First-principles data

orthorhombic MgO2 [#44], no spin; r2SCAN+rVV10; E_form -1.74 eV atom⁻¹ [measured: MgO2 (Pa-3): formation enthalpy = -622 kJ/mol, or -2.15 eV/atom (298 K)]
rhombohedral Ca3Ag2Al7 [#166]; r2SCAN; E_form -0.34 eV atom⁻¹
orthorhombic EuRhIn2 [#63]; r2SCAN; E_form -0.66 eV atom⁻¹
tetragonal TlAgTe2 [#129]; r2SCAN+rVV10; E_form -0.19 eV atom⁻¹ [measured: TlAgTe2 (phase not stated): formation enthalpy = -62.1 kJ/mol (298 K, EMF)]
tetragonal Ni2PtGe [#140]; r2SCAN; E_form -0.28 eV atom⁻¹
triclinic Sb2(NH3)NH3Cl10 [#1]; r2SCAN+D4; E_form -0.72 eV atom⁻¹
orthorhombic CaUF6 [#51]; r2SCAN; E_form -4.10 eV atom⁻¹
Cs2AgBi [Cmcm]; r2SCAN+rVV10; E_form -0.43 eV atom⁻¹
monoclinic Lu2CoHfO6 [#14]; r2SCAN+U; E_form -3.34 eV atom⁻¹
Hg2GeTe4 [I-4]; r2SCAN+rVV10; E_form -0.13 eV atom⁻¹
monoclinic Ti2Si2O7 [#12]; r2SCAN; E_form -3.04 eV atom⁻¹
tetragonal CsTiF4 [#123]; PBE; E_form -3.20 eV atom⁻¹
monoclinic NaLi2Fe3O6 [#12]; r2SCAN; E_form -1.81 eV atom⁻¹
CaZrO3 [Cc], no spin; r2SCAN; E_form -3.59 eV atom⁻¹ [measured: CaZrO3 (Pnma): formation enthalpy = -1766.9 kJ/mol (298 K)]
orthorhombic Ta5PtB3 [#63]; PBE; E_form -0.68 eV atom⁻¹
trigonal Co2Ag15O3 [#164]; r2SCAN; E_form -0.27 eV atom⁻¹
monoclinic CaF2·5H2O [#5]; r2SCAN+D3; E_form -1.57 eV atom⁻¹
rhombohedral Sc2MnCo3 [#166]; r2SCAN; E_form -0.28 eV atom⁻¹
trigonal Gd3FeAl5 [#164]; r2SCAN; E_form -0.46 eV atom⁻¹
Li2Pd3As2O12 [P-1]; r2SCAN; E_form -1.09 eV atom⁻¹
rhombohedral MnTaN2 [#166]; r2SCAN; E_form -0.88 eV atom⁻¹
orthorhombic W3CoB3 [#63]; PBE; E_form -0.45 eV atom⁻¹
rhombohedral KAgPbF6 [#146]; r2SCAN; E_form -2.15 eV atom⁻¹
monoclinic Li14Si3O13 [#5]; r2SCAN; E_form -2.46 eV atom⁻¹
delafossite AgFeO2 [#166]; PBE; E_form -0.80 eV atom⁻¹
La2Ir5B2 [R-3m]; r2SCAN; E_form -0.77 eV atom⁻¹
monoclinic Na3Co3Ge2O10 [#12]; r2SCAN; E_form -1.71 eV atom⁻¹
EuZrSe3 [Pnma]; r2SCAN; E_form -1.87 eV atom⁻¹
orthorhombic MnP2 [#58]; PBE; E_form -0.45 eV atom⁻¹
orthorhombic BaPb2F6 [#71]; PBE0; E_form -2.96 eV atom⁻¹
trigonal NaLuHgF6 [#147]; PBE0; E_form -3.04 eV atom⁻¹
cubic NaLiGaSb [#216]; HSE06; E_form -0.30 eV atom⁻¹